## ordered Hf0.5Ti0.5Te2 [Imma, orthorhombic]
HSE12s results
remark: doubtful: it includes the strain energy of another functional's geometry
energy relative to the P2/c structure: 23.22 meV/atom